DFT results

According to PBEsol (partly with r2SCAN force constants) + T-matrix and Boltzmann transport, gold substituting for indium (Au(In)) in bixbyite In2O3 (1 × 10²⁰ cm⁻³ defects in the +2 charge state on S6 indium sites, excluding phonon scattering by free carriers) (remark: the same calculation in r2SCAN missed its lab check on dopants that give free carriers; the defect's scattering is probably a little low) has a lattice thermal conductivity at 200 K of 18.8 W/(m K), a lattice thermal conductivity at 400 K of 8.59 W/(m K) and a lattice thermal conductivity at 600 K of 5.82 W/(m K).

According to r2SCAN-D4/SMD//B3LYP-D4, the aqueous cleavage of the Si-H bond of Si(OSiH3)3-H (a cluster model of silicon's native oxide) by water (model with 3 extra explicit waters, reacting associatively in pure water) (remark: this method missed its lab check) has a Gibbs energy barrier at 25 °C (largest rise from the reactants or any minimum reached first) of 87.3 kJ/mol and a log10 of the Eyring rate per bond in s⁻¹ (25 °C, in pure water) of -2.5.